We ran r2SCAN+rVV10 on a (0001)-oriented surface of FeCuO₃ [R3̄, No. 148] (slab thickness = 4.5 Å) (remark: not the ground state; doubtful: it includes the strain energy of another functional's geometry) and found that its surface energy is 0.79 J/m².